Computed values

an O vacancy near the interface of amorphous HfO2 on amorphous In2O3, 0.6 Å into the amorphous In2O3 from interface 1, total charge +2, reaction: H in the O vacancy + H on a nearby anion → the vacancy + H2 by r2SCAN + transition-state theory with a kT/h prefactor (remark: one path at one site in one model; not checked against measurements) => log10 of the reverse-reaction rate per second with zero-point vibrational energy correction, 125 °C 10.6, log10 of the reverse-reaction rate per second with zero-point vibrational energy correction, 400 °C 11.8
near-interface N dangling bond back-bonded to two Si and one Ga for Si3N4 on polar Al0.25Ga0.75N faces, 1.5 Å into the amorphous Si3N4 from interface 1, the metal face, (0001), of Al0.25Ga0.75N against Si3N4, total charge 0, reaction: N• + H2 → N-H + H by LC-ωPBE + transition-state theory with a kT/h prefactor (remark: one path at one site in one model; the bonds that change differ from those named; the released atom ends up bonded, not free; more than one step, with one saddle converged; not checked against measurements) => log10 of the reverse-reaction rate per second with zero-point vibrational energy correction, 125 °C -19.6, log10 of the reverse-reaction rate per second with zero-point vibrational energy correction, 400 °C -6.1
O dangling bond (backed by one Si) near the interface of SiO2 on Si(001), 3.8 Å into the amorphous SiO2 from interface 1, total charge 0, reaction: O-H + H′2 → O-H′ + HH′ by HSE06 + transition-state theory with a kT/h prefactor (remark: one path at one site in one model; this method missed its lab check) => log10 of the reverse-reaction rate per second with zero-point vibrational energy correction, 125 °C -23.2, log10 of the reverse-reaction rate per second with zero-point vibrational energy correction, 400 °C -8.2
a regular O atom near the interface of amorphous HfO2 on amorphous InGaZnO4, 4.0 Å into the amorphous InGaZnO4 from interface 1, total charge +1, reaction: O-H → H on another O, sought towards the channel's middle by HSE06 + transition-state theory with a kT/h prefactor (remark: one path at one site in one model; an end point may not be fully relaxed; may include a change elsewhere in the stack; not checked against measurements) => log10 of the reverse-reaction rate per second with zero-point vibrational energy correction, 125 °C 8.6, log10 of the reverse-reaction rate per second with zero-point vibrational energy correction, 400 °C 10.6
a Si dangling bond (backed by two N and one O) near the interface of Si4O5N2 on Si(001), 1.9 Å into the amorphous Si4O5N2 from interface 1, total charge 0, reaction: Si-H + NH3 → Si-NH2 + H2 by r2SCAN+rVV10 + transition-state theory with a kT/h prefactor (remark: one path at one site in one model; a route with other bond changes is lower; an end point may not be fully relaxed; more than one step, with one saddle converged; not checked against measurements) => log10 of the reverse-reaction rate per second with zero-point vibrational energy correction, 125 °C -20.2, log10 of the reverse-reaction rate per second with zero-point vibrational energy correction, 400 °C -6.4
a Si dangling bond (backed by three C) near the interface of SiO2 on 4H-SiC(11-20), 0.8 Å into the 4H-SiC from interface 2, total charge +1, reaction: Si-H → bare Si + H in a nearby bond by HISS + transition-state theory with a kT/h prefactor (remark: one path at one site in one model; the same calculation in HSE06 missed its lab check) => log10 of the reverse-reaction rate per second with zero-point vibrational energy correction, 125 °C 8.3, log10 of the reverse-reaction rate per second with zero-point vibrational energy correction, 400 °C 10.4
regular O atom near the a-Al2O3/a-InGaZnO4 interface, 2.4 Å into the amorphous InGaZnO4 from interface 1, total charge +1, reaction: O-H → H on another O, sought towards the channel's middle by HSE06 + transition-state theory with a kT/h prefactor (remark: one path at one site in one model; may include a change elsewhere in the stack; the products have a lower arrangement; not checked against measurements) => log10 of the reverse-reaction rate per second with zero-point vibrational energy correction, 125 °C 9.2, log10 of the reverse-reaction rate per second with zero-point vibrational energy correction, 400 °C 11.0
an O vacancy near the interface of amorphous Al2O3 on bixbyite In2O3(001), 4.7 Å into the bixbyite In2O3 from interface 1, total charge 0, reaction: the O vacancy + H2 → 2 H on its cations by HSE06 + transition-state theory with a kT/h prefactor (remark: one path at one site in one model; an end point may not be fully relaxed; not checked against measurements) => log10 of the reverse-reaction rate per second with zero-point vibrational energy correction, 125 °C -3.8, log10 of the reverse-reaction rate per second with zero-point vibrational energy correction, 400 °C 3.2
unsaturated bond on a Ga atom bonded to three N atoms, close to the interface of Al2O3 on Al0.25Ga0.75N(0001), 0.9 Å into the Al0.25Ga0.75N from interface 1, the Ga face, (0001), of Al0.25Ga0.75N against Al2O3, total charge 0, reaction: Ga-H + H2O → Ga-OH + H2 by r2SCAN + transition-state theory with a kT/h prefactor (remark: one path at one site in one model; the products have a lower arrangement; not checked against measurements) => log10 of the reverse-reaction rate per second with zero-point vibrational energy correction, 125 °C 3.5, log10 of the reverse-reaction rate per second with zero-point vibrational energy correction, 400 °C 7.6
a regular O atom near the interface of amorphous SiO2 on amorphous InGaZnO4 (model 2), 1.7 Å into the amorphous SiO2 from interface 1, total charge +1, reaction: O-H → H on another O, sought towards the channel's middle by HISS + transition-state theory with a kT/h prefactor (remark: one path at one site in one model; not checked against measurements) => log10 of the reverse-reaction rate per second with zero-point vibrational energy correction, 125 °C -2.8, log10 of the reverse-reaction rate per second with zero-point vibrational energy correction, 400 °C 3.9
regular O atom near the a-HfO2/a-InGa3Zn2O8 interface, 0.7 Å into the amorphous InGa3Zn2O8 from interface 2, total charge +1, reaction: O-H → H on another O, sought towards the channel's middle by HSE06 + transition-state theory with a kT/h prefactor (remark: one path at one site in one model; an end point may not be fully relaxed; may include a change elsewhere in the stack; the products have a lower arrangement; not checked against measurements) => log10 of the reverse-reaction rate per second with zero-point vibrational energy correction, 125 °C 10.1, log10 of the reverse-reaction rate per second with zero-point vibrational energy correction, 400 °C 11.5
dangling bond on an As atom back-bonded to one As, one Ga and one In, near the interface between Al2O3 and In0.5Ga0.5As(001) terminated by As, 1.4 Å into the In0.5Ga0.5As from interface 2, the lower As-terminated (001) face of In0.5Ga0.5As against Al2O3, total charge 0, reaction: As• + NH3 → As-NH2 + H by r2SCAN + transition-state theory with a kT/h prefactor (remark: one path at one site in one model; the bonds that change differ from those named; the released atom ends up bonded, not free; the products have a lower arrangement; not checked against measurements) => log10 of the reverse-reaction rate per second with zero-point vibrational energy correction, 125 °C 7.3, log10 of the reverse-reaction rate per second with zero-point vibrational energy correction, 400 °C 9.8
germanium dangling bond with three silicon neighbors near the interface between SiO2 and relaxed Si0.75Ge0.25(001), 0.5 Å into the Si0.75Ge0.25 from interface 2, total charge 0, reaction: Ge• + H2 → Ge-H + H by LC-ωPBE + transition-state theory with a kT/h prefactor (remark: one path at one site in one model; the released atom ends up bonded, not free; the same calculation in HSE06 missed its lab check) => log10 of the reverse-reaction rate per second with zero-point vibrational energy correction, 125 °C -3.3, log10 of the reverse-reaction rate per second with zero-point vibrational energy correction, 400 °C 3.6
threefold-coordinated N with a dangling bond (bonded to three Ga) near SiO2/GaN interfaces on polar GaN faces, 1.0 Å into the GaN from interface 2, the N face, (000-1), of GaN against SiO2, total charge 0, reaction: N• + H2 → N-H + H by r2SCAN + transition-state theory with a kT/h prefactor (remark: one path at one site in one model; the products have a lower arrangement; not checked against measurements) => log10 of the reverse-reaction rate per second with zero-point vibrational energy correction, 125 °C 2.1, log10 of the reverse-reaction rate per second with zero-point vibrational energy correction, 400 °C 6.8
oxygen vacancy (V_O) close to the interface between amorphous HfO2 and amorphous In3GaZn2O8, 0.5 Å into the amorphous In3GaZn2O8 from interface 2, total charge 0, reaction: the O vacancy + H2 → 2 H on its cations by HSE06 + transition-state theory with a kT/h prefactor (remark: one path at one site in one model; may include a change elsewhere in the stack; not checked against measurements) => log10 of the reverse-reaction rate per second with zero-point vibrational energy correction, 125 °C -1.3, log10 of the reverse-reaction rate per second with zero-point vibrational energy correction, 400 °C 4.7
oxygen vacancy (V_O) close to the interface between amorphous Al2O3 and amorphous InGaZn4O7, 1.3 Å into the amorphous Al2O3 from interface 2, total charge +2, reaction: H in the O vacancy + H on a nearby anion → the vacancy + H2 by HISS + transition-state theory with a kT/h prefactor (remark: one path at one site in one model; may include a change elsewhere in the stack; not checked against measurements) => log10 of the reverse-reaction rate per second with zero-point vibrational energy correction, 125 °C -1.5, log10 of the reverse-reaction rate per second with zero-point vibrational energy correction, 400 °C 4.6